DFT results

* Ba₃In₂O₅Cl₂ (I4/mmm), substitutional S impurity at the Cl site (SCl), substitution level 1/4: DFT-PBEsol (remark: doubtful: the moment doesn't fit the electron count, so bands are partly filled on this k-mesh) calculated widest gap in the density of states around EF 1.821 eV, calculated electronic gap between occupied and empty levels 0.000 eV
* GaAlSb2 (C222), neutral Ga-on-Al antisite (site 2 of 2), 24-atom cell: DD-RSH-CAM calculated widest gap in the density of states around EF 1.171 eV, calculated electronic gap between occupied and empty levels 1.171 eV
* CsC₂N₂I₃ (Pmmn): DFT-HSE06 calculated widest gap in the density of states around EF 4.339 eV, calculated electronic gap between occupied and empty levels 4.339 eV
* In₂GaAl₃Sb₆ (Pmm2): r2SCAN+D4 calculated widest gap in the density of states around EF 0.908 eV, calculated electronic gap between occupied and empty levels 0.908 eV
* CuGeO₃, 2D sheet: DFT-PBEsol (remark: doubtful) calculated widest gap in the density of states around EF 0.512 eV
* hexagonal Ga₂S₃, substitutional As impurity at the S site (AsS) (site 1 of 3), substitution level 1/18: DFT-HSE06 calculated widest gap in the density of states around EF 1.307 eV, total spin magnetic moment of the cell 1 Bohr magnetons, largest local spin magnetic moment μ_spin 0.386 Bohr magnetons; vs experiment: undoped Ga2S3 (α): band gap = 3.42 eV (77 K, transmission and reflectivity)
* InGa₄Al₂As₇ (R3m), neutral Al-on-As antisite defect (AlAs) (site 5 of 7), 42-atom simulation cell: DFT-HSE06 (remark: doubtful: the moment doesn't fit the electron count, so bands are partly filled on this k-mesh) calculated widest gap in the density of states around EF 0.231 eV, calculated electronic gap between occupied and empty levels 0.000 eV, total spin magnetic moment of the cell 1 Bohr magnetons, largest local spin magnetic moment μ_spin 0.122 Bohr magnetons
* Cd₂HgZnSe₄ (Amm2), neutral Cd-site vacancy (VCd), 32-atom simulation cell: DFT-HSE06 (remark: doubtful: the run may have ended in a false, metastable or unconverged electronic or spin state) calculated widest gap in the density of states around EF 1.148 eV
* ordered GaP₀.₅As₀.₅ (Pm): DFT-HSE06 calculated widest gap in the density of states around EF 1.931 eV, calculated electronic gap between occupied and empty levels 1.931 eV; vs experiment: GaP0.5As0.5 (alloy, F-43m): band gap = 2.05 eV
* Ga₃BP₄ (P-4m2), substitutional Zn impurity at the Ga site (ZnGa) (site 2 of 2), substitution level 1/12: DFT-HSE06 calculated widest gap in the density of states around EF 1.162 eV, calculated electronic gap between occupied and empty levels 0.000 eV
* RbBrF₂ (P6₃/mmc), substitutional Te impurity at the Br site (TeBr), substitution level 1/8: DD-r2SCANH calculated widest gap in the density of states around EF 2.333 eV, total spin magnetic moment of the cell 1 Bohr magnetons, largest local spin magnetic moment μ_spin 0.645 Bohr magnetons
* NaLiSiH₆ (P312), neutral H-site vacancy (VH), 72-atom simulation cell: GW (G0W0 from r2SCAN) calculated widest gap in the density of states around EF 2.544 eV, calculated electronic gap between occupied and empty levels 1.944 eV
* BaTl2S2 (R-3m), Zn substituting for Tl, 1 in 14: B1WC calculated widest gap in the density of states around EF 0.865 eV, calculated electronic gap between occupied and empty levels 0.852 eV, total spin magnetic moment of the cell 1 Bohr magnetons, largest local spin magnetic moment μ_spin 0.087 Bohr magnetons
* SnSb₂Te₄ (R-3m), substitutional Ru impurity at the Sn site (RuSn), substitution level 1/4: B3PW91 calculated widest gap in the density of states around EF 0.871 eV, calculated electronic gap between occupied and empty levels 0.871 eV
* ordered Mg₀.₅Cd₀.₅S (P-4m2), neutral Cd-on-S antisite defect (CdS), 32-atom simulation cell: MVS calculated widest gap in the density of states around EF 2.421 eV, calculated electronic gap between occupied and empty levels 0.414 eV
* Ba₅Au₂O₈ (I4/mmm), substitutional Co impurity at the Au site (CoAu), substitution level 1/4: DFT-r2SCAN (remark: doubtful: two programs disagree under PBEsol) calculated widest gap in the density of states around EF 0.967 eV